crystal & system & method & remark & gain in integrated IR intensity per cell, taken as that of one line of matching height [km/mol] \\
\hline
amorphous SiO2 with 4.1 OH per nm² & gain peak (mostly the O-H stretch of weakly hydrogen-bonded OH bonded to Hf and Si) in the infrared difference spectrum (after less before, reacting groups only, field normal to the surface, 20 cm-1 line width) of the step O-H* + O-Hf(OMe)3* → (O)2Hf(OMe)2* + MeOH (earlier: Hf(OMe)4 monomer binds at O-H and loses OMe as MeOH), 1.5 nm² cell & r2SCAN+rVV10 & not checked against measurements; one small patch, and a learned potential made the glass; the product may have lower forms & 23 \\
bare Ru(0001) & gain peak (mostly the C-H stretch of CH bonded to two C and Ru; the lower in wavenumber of 2 such) in the infrared difference spectrum (after less before, reacting groups only, field normal to the surface, 20 cm-1 line width) of the step RuCp2 → Ru(C5H5)* + C5H5*, 1.0 nm² cell & r2SCAN+rVV10 & not checked against measurements; the product may have lower forms & 1.0 \\
clean (111) surface of iridium & gain peak (mostly the umbrella of CH3 bonded to Si) in the infrared difference spectrum (after less before, reacting groups only, field normal to the surface, 20 cm-1 line width) of the step SiMe3* → SiMe2* + Me* (earlier: SiMe3(NMe2) dissociates at its bond to NMe2), computational cell 1.0 nm² in area & r2SCAN+rVV10 & not checked against measurements; the product may have lower forms & 4.2 \\
bare InP(110) & gain peak (mostly the umbrella of CH3 bonded to Si; the higher in wavenumber of 2 such) in the infrared difference spectrum (after less before, reacting groups only, field normal to the surface, 20 cm-1 line width) of the step SiMe3(NMe2) → SiMe3* + NMe2*, 1.5 nm² cell & r2SCAN+rVV10 & not checked against measurements; the product may have lower forms & 7.2 \\
amorphous Si$_{3}$N$_{4}$ at surface coverages of 4.3 nm⁻² for NH$_{2}$ and 4.3 nm⁻² for NH & gain peak (mostly the umbrella of CH3 bonded to Si) in the infrared difference spectrum (after less before, reacting groups only, field normal to the surface, 20 cm-1 line width) of the step N-H* + SiMe3(NMe2) → N-SiMe3* + HNMe2, computational cell 1.2 nm² in area & r2SCAN+rVV10 & not checked against measurements; one small patch, and a learned potential made the glass; the product may have lower forms & 15 \\
Si(111), with one H on each top Si atom & gain peak (mostly the Si-H stretch of SiH bonded to three Si; the lower in wavenumber of 2 such) in the infrared difference spectrum (after less before, reacting groups only, field normal to the surface, 20 cm-1 line width) of the step Si-H* + SiMe3(NMe2) → Si-SiMe3* + HNMe2, 1.2 nm² cell & r2SCAN+rVV10 & not checked against measurements; the product may have lower forms & 8.7 \\
W(110) with a (2×1) half-layer of O in threefold hollows & gain peak (mostly the umbrella of CH3 bonded to Si) in the infrared difference spectrum (after less before, reacting groups only, field normal to the surface, 20 cm-1 line width) of the step SiMe3(NMe2) → SiMe3* + NMe2*, computational cell 1.1 nm² in area & r2SCAN+rVV10 & not checked against measurements; the product may have lower forms & 13 \\
hydroxylated m-HfO$_{2}$($\bar{1}$11) surface (OH coverage: 2.3 nm⁻² terminal, 2.3 nm⁻² bridging) & gain peak (mostly the wag of CH2 bonded to Al and C) in the infrared difference spectrum (after less before, reacting groups only, field normal to the surface, 20 cm-1 line width) of the step O-H* + AlEt3 → O-AlEt2* + C2H6, computational cell 1.3 nm² in area & r2SCAN+rVV10 & not checked against measurements; the product may have lower forms & 4.0 \\
bare Mo(110) & gain peak (mostly the Si-H stretch of SiH bonded to three Mo) in the infrared difference spectrum (after less before, reacting groups only, field normal to the surface, 20 cm-1 line width) of the step SiH3(NiPr2) → SiH3* + NiPr2*, 1.1 nm² cell & r2SCAN+rVV10 & not checked against measurements; the product may have lower forms & 31 \\
amorphous InGaZnO4 with 6.9 OH per nm² & gain peak (mostly the O-H stretch of hydrogen-bonded OH bonded to Ga and In) in the infrared difference spectrum (after less before, reacting groups only, field normal to the surface, 20 cm-1 line width) of the step O-H* + HfCl4 → O-HfCl3* + HCl, 1.2 nm² cell & r2SCAN+rVV10 & not checked against measurements; one small patch, and a learned potential made the glass; the product may have lower forms & 16 \\
AlN(10$\bar{1}$0) surface with each top-layer Al capped by one OH and each top-layer N by one H & gain peak (mostly the umbrella of CH3 bonded to Si) in the infrared difference spectrum (after less before, reacting groups only, field normal to the surface, 20 cm-1 line width) of the step O-H* + SiMe3(NMe2) → O-SiMe3* + HNMe2, computational cell 0.9 nm² in area & r2SCAN+rVV10 & not checked against measurements; the product may have lower forms & 20 \\
clean Ge(001)-2×1 & gain peak (mostly the scissor of BH2 bonded to two Ge) in the infrared difference spectrum (after less before, reacting groups only, field normal to the surface, 20 cm-1 line width) of the step BH3(g) → BH2* + H* (at the two atoms of one dimer (bare Ge and bare Ge)), 2.6 nm² cell & r2SCAN+rVV10 & not checked against measurements; other bonds also changed, which the equation doesn't show; the product may have lower forms & 8.8 \\
adsorbate-free (0001) surface of the α polymorph of Al$_{2}$O$_{3}$ & gain peak (mostly the antisymmetric C-H stretch of CH3 bonded to N) in the infrared difference spectrum (after less before, reacting groups only, field normal to the surface, 20 cm-1 line width) of the step SiMe2(NMe2)2 → SiMe2(NMe2)* + NMe2*, computational cell 1.4 nm² in area & r2SCAN+rVV10 & not checked against measurements; other bonds also changed, which the equation doesn't show; the product may have lower forms & 10 \\